1. Ni grown by thermal ALD on Ni(111) from Ni(dmap)2/HCOOH, doses: 10 Pa for 2 s then 100 Pa for 10 s, with 5 s purges, dmap: 1-dimethylamino-2-propoxide: a mean-field microkinetic model on optB88-vdW//rev-vdW-DF2 (worse than guessing on published processes) (remark: this model missed its lab check; the model has no sink for the precursor's carbon, so any that stays limits growth; self-limited growth, with solid C favoured; the precursor alone deposits more if its residues can form a compound) net per-cycle Ni growth at 200 °C 0.89 atoms/nm²
2. thermal ALD of NiSi on Ni/Si-terminated NiSi(010) (axes b < a < c) from Ni(acac)2, then SiH3CH3, doses: 10 Pa for 2 s then 100 Pa for 10 s, with 5 s purges, acac: acetylacetonate: a mean-field microkinetic model on optB88-vdW//rev-vdW-DF2 (worse than guessing on published processes) (remark: this model missed its lab check; the precursor already loosens a ligand as it lands; the model has no sink for the precursor's carbon, so any that stays limits growth; saturation is unsure, as dense layers rebuild the surface; no growth of NiSi, with solid SiO2 favoured; that may be false, as this functional puts deposition too far uphill) net per-cycle Ni growth at 300 °C 0.00 atoms/nm², net per-cycle Si growth at 300 °C 0.00 atoms/nm², net per-cycle Ni growth at 400 °C 0.00 atoms/nm², net per-cycle Si growth at 400 °C 0.00 atoms/nm²